Simulation summary

With r2SCAN meta-GGA, we obtain for CsK₄H₅ (space group C2/m) a conduction-band effective mass of 0.60 m₀.
Calculations on a (110)-oriented surface of Y₂RuCo (space group Fm3̄m) (9.4 Å thick film) with HSE06 hybrid DFT yield a net spin moment of 0.43 μ_B/atom.
Calculations on Fr₃Bi (space group I4/mmm) with optB88-vdW yield a calculated electronic band gap of 0.00 eV.
Calculations on an atomically thin sheet of 2H-tungsten telluride (3L) with r2SCAN+rVV10 yield a cleavage energy of 0.38 J m⁻².
With r2SCAN meta-GGA, we obtain for CaMgSc₂Zn₄ (space group R3̄m) a calculated electronic band gap of 0.00 eV.
Calculations on Mn₃FeSi₄ (space group R3) with GGA-PBEsol yield a DOS within ~0.4 eV of E_F of 0.824 states/eV per atom, a spin polarization P close to the Fermi level of -20.67 % and a highest spin magnetic moment among all atomic sites of 0.785 μ_B.
Calculations on a neutral Pd vacancy (next to 2 Mg, 4 Mn and 6 Pd) in MgMn2Pd5 (space group I4/mmm) (32-atom cell, from the pure elements) with HSE06 hybrid DFT (remark: doubtful: it includes the strain energy of another functional's geometry) yield an E_form of 1.84 eV.
Calculations on Y₂LuScS₆ (space group C2/m) with PET-OMat-S (machine-learned potential) yield a compression modulus of 75 GPa.
With MACE-MPA-0 (machine-learned potential), we obtain for ZrPbO₄ (space group I4₁/a) an elastic tensor component C44 of 33.28 GPa, a Poisson's ratio (Voigt–Reuss–Hill average) of 0.368, a polycrystalline longitudinal elastic wave velocity v_l of 5.028 km s⁻¹, a transverse elastic wave velocity in the polycrystal of 2.298 km s⁻¹ and a Debye temperature Θ_D from the average sound velocity of 330.6 K.
With r2SCAN meta-GGA, we obtain for a Ge atom occupying a Te lattice site in mercuric telluride (space group P3₂21) (doped with 8.33% germanium) a lattice parameter a of 4.613 Å, a c-axis lattice parameter of 10.18 Å, a mean distance between the dopant and its 2 nearest neighbours of 2.564 Å and a ΔV_atom/V_atom of -3.379 %.
Calculations on a (101̄0)-oriented surface of Rb₂AgRhCl₆ (space group P3̄m1) (12.0 Å thick film) with r2SCAN+D3(BJ)-ATM yield an ionisation energy of 5.20 eV.
Calculations on a neutral Sc vacancy (12-fold site) in Sc8Se (space group P-62m) (27-atom cell, Se-rich) with MACE-MPA-0 (machine-learned potential) yield an E_form of 1.23 eV.
With OFR2, we obtain for a (001)-oriented surface of Nb₂MoGe₆ (space group C222) (20.1 Å thick film) a DOS within ~0.2 eV of E_F of 0.524 states/eV per atom.
With r2SCAN+rVV10, we obtain for the (11-20) surface of Mn2Fe4Co (space group R3m) (6.1 Å film) (remark: doubtful: it includes the strain energy of another functional's geometry) a surface energy of 2.38 J m⁻².
With rMS-RPBEl, we obtain for the neutral Nb vacancy (14-fold site) in Ta₂Nb₂W₇Mo (space group P3m1) (36-atom host supercell) a DOS within ~0.4 eV of E_F of 0.558 states/eV per atom.
With DFT-LDA, we obtain for the (010) surface of Mo3CoNi2Si3 (space group Imm2) (6.1 Å film) a DOS within ~0.2 eV of E_F of 0.764 states/eV per atom.
Calculations on Mg₄Hf₃ZrNi₈ (space group I4/mmm) with PET-OMat-S (machine-learned potential) yield a transverse elastic wave velocity in the polycrystal of 2.339 km s⁻¹ and a Debye temperature Θ_D from the average sound velocity of 315.9 K.
Calculations on Rb₂KAt₃ (space group P3̄m1) with BEEF-vdW (remark: doubtful: it includes the strain energy of another functional's geometry) yield a formation energy from the elements of -1.58 eV/atom.
With r2SCAN+D3(BJ), we obtain for a Zn atom occupying a Se lattice site in beta-indium monoselenide (1 in every 16 substituted) a lattice parameter a of 4.032 Å, a c-axis lattice parameter of 16.80 Å, a mean distance between the dopant and its 3 nearest neighbours of 2.657 Å and a ΔV_atom/V_atom of -0.827 %.
With r2SCAN meta-GGA, we obtain for a Cd atom occupying an In lattice site in InGaP₂ (space group R3̄m) (1 in every 8 substituted) a substitutional energy of 0.59 eV.
Calculations on a Co atom occupying a Pd lattice site in NbPdSi (space group Pnma) (1 in every 8 substituted) with PET-OMat-S (machine-learned potential) yield a substitutional energy of 0.16 eV.
Calculations on neutral antisite Sr on the Sn sublattice (5-fold site) in Sr₂Au₄AgSn₃ (space group P4̄m2) (30-atom host supercell) with GAM yield a DOS within ~0.4 eV of E_F of 0.394 states/eV per atom.
With r2SCAN meta-GGA, we obtain for the (110) surface of Sc4WRu5 (space group P4/mmm) (6.6 Å film) (remark: doubtful) a DOS within ~0.2 eV of E_F of 0.873 states/eV per atom.
Calculations on Ag₄SiSe₄ (space group Cm) with GGA-PBEsol yield a lattice parameter a of 8.943 Å, a lattice constant b of 8.786 Å and a c-axis lattice parameter of 6.560 Å.
Calculations on Br substituting for Te in HgZn3Se3Te (space group P3m1) (1 in 4) with r2SCAN+rVV10 yield a calculated HOMO-LUMO energy gap ΔE_HL of 0.000 eV.
Calculations on a Ta atom occupying a Ti lattice site (6-fold site) in Ti₂W₂AlC₃ (space group P6₃mc) (doped with 25% tantalum) with HSE06 hybrid DFT yield a DOS within ~0.4 eV of E_F of 0.263 states/eV per atom.
Calculations on Ge substituting for Si in CoAl6Si2 (space group P-62m) (8.33% Ge) with HSE06 hybrid DFT yield a DOS within ~0.4 eV of E_F of 0.201 states/eV per atom.
Calculations on a neutral O interstitial in K₂NaTlI₄ (space group P2/m) (32-atom host supercell) with DFT-LDA yield a calculated maximum bandgap in the neighbourhood of the Fermi energy of 2.104 eV and a calculated HOMO-LUMO energy gap ΔE_HL of 2.104 eV.
Calculations on NiN₂S₂ (space group C2/m) with r2SCAN+rVV10 yield a lattice parameter a of 5.747 Å, a lattice constant b of 3.312 Å and a c-axis lattice parameter of 9.362 Å.
With HSE06 hybrid DFT, we obtain for the (101) surface of Nb5W4Al (space group P4/mmm) (9.5 Å film) a DOS within ~0.2 eV of E_F of 0.602 states/eV per atom.
With HSE06 hybrid DFT, we obtain for a (100)-oriented surface of Ca₂PtO₄ (space group Pbam) (5.7 Å thick film) a calculated direct band gap of 1.522 eV.
Calculations on Pb substituting for In in Ta4InC3 (space group P63/mmc) (16.7% Pb) with GGA-PBEsol yield a DOS within ~0.4 eV of E_F of 0.294 states/eV per atom.